Simulation summary

- antifluorite dimagnesium carbide, cobalt-on-magnesium substitution, 1/32 substitution: hybrid DFT (HSE06) theoretical width of the largest electronic gap close to EF 1.215 eV, theoretical gap between the highest occupied and lowest unoccupied levels 1.215 eV, total spin moment ms of the cell 3 μB, largest atomic spin magnetic moment 2.476 μB
- NbCo5PtAl (#38): optPBE-vdW density of states within about 0.4 eV of the Fermi energy 1.145 states/eV per atom, near-EF spin polarization -41.23 %, largest atomic spin magnetic moment 1.353 μB
- Ga2SeTe2 (#9), arsenic-on-selenium substitution, 1/6 substitution: DFT (r2SCAN) total spin moment ms of the cell 1 μB, largest atomic spin magnetic moment 0.418 μB
- GdO2 (#12): DFT (PBEsol) mean atomic volume 13.2 Å3/atom
- Pd2AuSnSb (#156), aluminum-on-tin substitution, 1/6 substitution: PET-OMat-S (machine-learned potential) ΔE_sub -0.66 eV
- Bi2SbTe(11-20) slab (#166), t_film = 11.5 Å: SOGGA (remark: doubtful) work function φ 4.22 eV
- BC8 silicon(1 1 0) slab, 9.3-Å-thick slab passivated with hydrogen: DFT (r2SCAN) ionization energy 4.63 eV
- Ru2NiCu(1 1 0) slab (#123), t_film = 9.0 Å: DFT (LDA) (remark: doubtful: it includes the strain energy of another functional's geometry) γ_surf 2.90 J/m²
- BaCu2Se2 (P-3m1), (11-20) surface, 4.2 Å film: hybrid DFT (HSE06) EA 1.89 eV
- Zn4Hf3SnO12 (#2): hybrid DFT (HSE06) theoretical band-gap energy 4.33 eV
- HfGeO4 (Cmmm): HSE06@PBE theoretical minimum direct energy gap 3.440 eV
- TiAl6 (#12), neutral missing aluminum atom (next to 12 Al), 56 atoms per supercell: vdW-DF-C09 density of states within about 0.4 eV of the Fermi energy 0.640 states/eV per atom
- Nb4Au(1 0 0) slab (#12), t_film = 13.4 Å: DFT (r2SCAN) work function φ 3.51 eV
- perovskite calcium ferrate(IV) (#62), (1 0 0) facet, t_film = 10.5 Å: DFT (r2SCAN) density of states within about 0.2 eV of the Fermi energy 0.094 states/eV per atom, near-EF spin polarization 95.49 %, largest atomic spin magnetic moment 3.309 μB
- CaMg6VO8 (P4/mmm): PBE0-1/3 theoretical gap between the highest occupied and lowest unoccupied levels 4.107 eV, largest atomic spin magnetic moment 2.416 μB
- InGaSb2 (#6), neutral missing antimony atom (site 2 of 6), 24 atoms per supercell: hybrid DFT (HSE06) theoretical gap between the highest occupied and lowest unoccupied levels 0.000 eV